Computed values

With r²SCAN, we obtain for an In atom (neighbours O at 2.10, 2.20, 2.20, 2.20 and 2.39 Å; H at 1.89 Å; nearest metal In at 3.04 Å; 1.89 Å from the defect) at an O vacancy holding one H (charge +1; as H on metal; the missing O was bonded to 3 In and 1 Ga; nearest metals In at 2.1 Å, In at 2.1 Å, Ga at 2.4 Å, In at 2.6 Å and In at 3.6 Å) in amorphous In-Ga oxide (In:Ga = 3:1) (remark: such values missed their lab check, which had only other elements; a learned potential made the glass) a quadrupole coupling C_Q of ¹¹⁵In of -87 MHz and a field-gradient asymmetry η of 0.42.
With LAK on r2SCAN geometries, we obtain for an In atom (bonded to 4 O; 3.96 Å from the defect) at an O vacancy (charge +2; the missing O was bonded to 1 In, 1 Ga and 1 Zn; nearest metals Zn at 1.8 Å, In at 2.3 Å, Ga at 2.5 Å, Ga at 3.5 Å and In at 4.0 Å) in amorphous InGaZnO4 with a low mass density of 5.24 g cm⁻³ (remark: such values missed their lab check, which had only other elements; a learned potential made the glass; includes a lasting rearrangement of the glass) a quadrupole coupling C_Q of ¹¹⁵In of -145 MHz.
Calculations on an In atom (bonded to 6 O; 3.68 Å from the defect) at interstitial H (charge -1; as a hydroxyl; nearest metals In at 2.6 Å, In at 2.7 Å, In at 2.7 Å, In at 3.0 Å and In at 3.1 Å) in amorphous mixed oxide of indium, gallium and zinc in the atomic proportions 4:1:1 with r²SCAN (remark: such values missed their lab check, which had only other elements; a learned potential made the glass; it may ionize in a larger cell; metals trap two of the electrons, and in HSE06 such forms are almost never as stable as charge +1) yield a quadrupole coupling C_Q of ¹¹⁵In of -75 MHz and a field-gradient asymmetry η of 0.89.
With HSE06 on r2SCAN geometries, we obtain for an In atom (bonded to 5 O; 2.83 Å from the defect) at interstitial H (charge -1; as a hydroxyl; nearest metals In at 2.6 Å, In at 2.6 Å, In at 2.8 Å, In at 2.9 Å and In at 3.3 Å) in non-crystalline In-Ga oxide of metal composition In:Ga = 2:1 (remark: such values missed their lab check, which had only other elements; a learned potential made the glass; metals trap two of the electrons, and in HSE06 such forms are almost never as stable as charge +1) a quadrupole coupling C_Q of ¹¹⁵In of 159 MHz.
Calculations on an In atom (bonded to 5 O at 2.06 to 2.20 Å) in amorphous form of In2O3 (non-defective cell, melt-quench realization 7) with HSE06 on r2SCAN geometries (remark: such values missed their lab check, which had only other elements; a learned potential made the glass) yield a quadrupole coupling C_Q of ¹¹⁵In of 192 MHz.
With HSE06 on r2SCAN geometries, we obtain for an In atom (bonded to 6 O; 3.29 Å from the defect) at interstitial H (charge -1; as H on metal; nearest metals In at 1.9 Å, In at 2.0 Å, In at 2.9 Å, In at 3.1 Å and In at 3.3 Å) in non-crystalline In-Zn oxide of metal composition In:Zn = 5:1 (remark: such values missed their lab check, which had only other elements; a learned potential made the glass; usually not the lowest form at this charge; includes a lasting rearrangement of the glass) a quadrupole coupling C_Q of ¹¹⁵In of -137 MHz.
With HSE06 on r2SCAN geometries, we obtain for an In atom (bonded to 5 O at 2.06 to 2.45 Å) in amorphous In-Ga-Zn oxide (In:Ga:Zn = 10:1:1) (defect-free, quenched sample 6) (remark: such values missed their lab check, which had only other elements; a learned potential made the glass) a quadrupole coupling C_Q of ¹¹⁵In of 159 MHz.
With HSE06 on r2SCAN geometries, we obtain for an In atom (bonded to 6 O; 3.73 Å from the defect) at an O vacancy holding one H (charge +1; as H on metal; the missing O was bonded to 4 In; nearest metals In at 2.1 Å, In at 2.2 Å, In at 2.6 Å, In at 2.6 Å and In at 3.7 Å) in amorphous mixed oxide of indium, gallium and zinc in the atomic proportions 3:1:1 (remark: such values missed their lab check, which had only other elements; a learned potential made the glass) a quadrupole coupling C_Q of ¹¹⁵In of 167 MHz.
With r²SCAN, we obtain for an In atom (bonded to 5 O at 2.06 to 2.34 Å) in non-crystalline In-Ga oxide of metal composition In:Ga = 1:2 (non-defective cell, melt-quench realization 5) (remark: such values missed their lab check, which had only other elements; a learned potential made the glass) a quadrupole coupling C_Q of ¹¹⁵In of -159 MHz and a field-gradient asymmetry η of 0.35.
Calculations on an In atom (neighbours O at 2.01, 2.02, 2.09 and 2.16 Å; nearest metal Zn at 2.98 Å; 2.45 Å from the defect) at an O vacancy (charge +2; the missing O was bonded to 2 In and 2 Zn; nearest metals In at 2.4 Å, In at 2.5 Å, Zn at 2.5 Å, Zn at 2.9 Å and Zn at 2.9 Å) in non-crystalline In-Zn oxide of metal composition In:Zn = 1:3 with HSE06 on r2SCAN geometries (remark: such values missed their lab check, which had only other elements; a learned potential made the glass) yield a quadrupole coupling C_Q of ¹¹⁵In of 357 MHz and a field-gradient asymmetry η of 0.66.
Calculations on an In atom (bonded to 5 O; 3.74 Å from the defect) at an O vacancy holding one H (charge +1; as H on metal; the missing O was bonded to 3 In and 1 Ga; nearest metals In at 2.1 Å, In at 2.3 Å, In at 2.3 Å, Ga at 2.4 Å and Ga at 3.7 Å) in amorphous mixed oxide of indium, gallium and zinc in the atomic proportions 3:2:1 with LAK on r2SCAN geometries (remark: such values missed their lab check, which had only other elements; a learned potential made the glass) yield a quadrupole coupling C_Q of ¹¹⁵In of 222 MHz.
Calculations on an In atom (bonded to 5 O; 2.86 Å from the defect) at interstitial H (charge -1; as H on metal; nearest metals Ga at 1.6 Å, In at 2.1 Å, In at 2.9 Å, Zn at 3.4 Å and Ga at 3.7 Å) in amorphous mixed oxide of indium, gallium and zinc in the atomic proportions 2:1:3 with LAK on r2SCAN geometries (remark: such values missed their lab check, which had only other elements; a learned potential made the glass; usually not the lowest form at this charge; includes a lasting rearrangement of the glass; the sign means little, as η is near 1) yield a quadrupole coupling C_Q of ¹¹⁵In of -248 MHz.
With HSE06 on r2SCAN geometries, we obtain for an In atom (bonded to 5 O at 2.02 to 2.19 Å) in non-crystalline In-Zn oxide of metal composition In:Zn = 2:1 (non-defective cell, melt-quench realization 6) (remark: such values missed their lab check, which had only other elements; a learned potential made the glass; the sign means little, as η is near 1) a quadrupole coupling C_Q of ¹¹⁵In of 198 MHz.
Calculations on an In atom (bonded to 6 O; 2.77 Å from the defect) at interstitial H (charge +1; as a hydroxyl; nearest metals Ga at 2.4 Å, Ga at 2.7 Å, In at 2.8 Å, In at 2.8 Å and In at 2.8 Å) in amorphous In-Ga oxide (In:Ga = 1:1) with r²SCAN (remark: such values missed their lab check, which had only other elements; a learned potential made the glass) yield a quadrupole coupling C_Q of ¹¹⁵In of 182 MHz and a field-gradient asymmetry η of 0.69.